First-principles data

According to PBE+rVV10L, LaFe3Sn2 (space group P6/mmm, no. 191) has a computed VBM–CBM gap of 0.0 eV.
According to LDA, Rb2CsScF6 (space group I4/m, no. 87) has a computed VBM–CBM gap of 6.0 eV.
At the rSCAN level, TiCrP (space group P-62m) (at 10 GPa) shows a computed VBM–CBM gap of 0.0 eV.
According to HSE06@PBE, NaLaPb2O6 (space group I-42m, no. 121) has a computed VBM–CBM gap of 0.8 eV.
At the HSE06@PBE level, LiZnP (space group F-43m) shows a computed VBM–CBM gap of 1.9 eV. Experimentally, it has a band gap of 2.04 eV (half-Heusler).
According to PBE, IrPdGe2 (space group P2_1, no. 4) has a computed VBM–CBM gap of 0.0 eV.
According to revPBE, Co3O4 (space group Fd-3m, no. 227) has a computed VBM–CBM gap of 0.4 eV.
According to HSE06@PBE, PbCd6HgSe8 (space group Pm) (+0.5% biaxial strain in the (001) plane) has a computed VBM–CBM gap of 0.8 eV.